{"compound": "La3Au3Bi2AsH3", "space_group": "R3", "method": "WC", "hole mass (harmonic mean over directions) [m_e]": 0.261}
{"compound": "orthorhombic SrPtH4", "space_group": "Immm, #71", "system": "under +2.25% shear between [001] and [100]", "method": "r2SCAN-L", "hole mass (harmonic mean over directions) [m_e]": 0.513, "energy relative to the unstrained cell [meV/atom]": 0.237, "shear stress [GPa]": 0.269}
{"compound": "triclinic Rb4In4As3P", "space_group": "P1, #1", "method": "r2SCAN+SOC", "hole mass (harmonic mean over directions) [m_e]": 0.923}
{"compound": "rhombohedral PAt3", "space_group": "R-3, #148", "system": "(0001) biaxial strain, ε = +1.5%", "method": "rev-vdW-DF2", "hole mass (harmonic mean over directions) [m_e]": 0.729}
{"compound": "Li2NbVTe4", "space_group": "P-6m2", "method": "HSE06", "remark": "doubtful", "hole mass (harmonic mean over directions) [m_e]": 0.516}
{"compound": "tetragonal CsCu2P", "space_group": "I4_1/amd, #141", "system": "pressurized to 1 GPa", "method": "HSE06", "remark": "doubtful", "hole mass (harmonic mean over directions) [m_e]": 0.855}
{"compound": "monoclinic SnV2O6", "space_group": "C2/c, #15", "method": "r2SCAN", "hole mass (harmonic mean over directions) [m_e]": 0.367, "median energy of the optical transitions [eV]": 2.196}
{"compound": "columbite-type SnO2", "system": "(100) biaxial strain, ε = -1.5%", "method": "HSE06", "remark": "doubtful", "hole mass (harmonic mean over directions) [m_e]": 1.491}
{"compound": "tetragonal Cu2InBS4", "space_group": "I-4, #82", "method": "TASK", "remark": "doubtful", "hole mass (harmonic mean over directions) [m_e]": 1.075}
{"compound": "CsRbK2Ca4Bi4", "space_group": "I4mm", "method": "PBEsol", "hole mass (harmonic mean over directions) [m_e]": 2.289}
{"compound": "orthorhombic Mg8SeTe7", "space_group": "Fmm2, #42", "method": "TASK", "hole mass (harmonic mean over directions) [m_e]": 0.808}
{"compound": "monoclinic GaAl5P4As2", "space_group": "Cm, #8", "system": "(001) biaxial strain, ε = +1%", "method": "r2SCAN+rVV10", "hole mass (harmonic mean over directions) [m_e]": 0.367}
{"compound": "YScGaN3", "space_group": "Imm2", "system": "at 7.5 GPa", "method": "LDA", "hole mass (harmonic mean over directions) [m_e]": 0.466}
{"compound": "monoclinic CaIn2SiO6", "space_group": "Cc, #9", "system": "(001) biaxial strain, ε = -1.2%", "method": "EV93", "remark": "doubtful", "hole mass (harmonic mean over directions) [m_e]": 2.663}
{"compound": "CH4N2Se", "space_group": "Pmc21", "system": "+3.6% shear strain between [100] and [001]", "method": "rVV10", "remark": "doubtful", "hole mass (harmonic mean over directions) [m_e]": 1.044}
{"compound": "triclinic C6H10N4O", "space_group": "P-1, #2", "system": "pressurized to 1 GPa", "method": "r2SCAN", "remark": "doubtful", "hole mass (harmonic mean over directions) [m_e]": 4.191}